{"formula": "CaLa2Ag5Au", "sg": "Amm2", "xc": "r2SCAN+D4+SOC", "remark": "doubtful: it includes the strain energy of another functional's geometry", "energy of mixing ΔE_mix (reference states: CaLa₂Ag₆ and CaLa₂Au₆, both in space group P6/mmm) [meV atom⁻¹]": -17.28}